Simulation summary

With r²SCAN, we obtain for ZnNi4AlP (P4/mmm, tetragonal) a mean density of states in a window of roughly ±0.2 eV centred on EF of 0.642 states/eV per atom.